DFT results

When VSnTiSe₆ (P3m1) is calculated with rev-vdW-DF2, the E_form is -0.67 eV atom⁻¹.